Simulation summary

With r²SCAN, we obtain for Ni4Cu5Sn3 [P3m1] ((11-20)-plane biaxial strain: +1%, cell clamped out of plane) a DOS within ~0.4 eV of EF of 0.462 states/eV per atom, an elastic strain energy of 2.786 meV/atom and an avg. in-plane stress (+ = tension) of 3.263 GPa.
With r²SCAN, we obtain for SrSnS3 [Pm-3m] a D_calc of 4.008 g/cm³, an average nearest-neighbor distance of 2.710 Å, a unit cell dimension a of 5.005 Å and an avg. NN distance at the S site (2 neighbors) of 2.502 Å.